First-principles data

[HISS] pyroxene-type BiGaO3(001) slab, d_slab = 9.9 Å: EA = 2.17 eV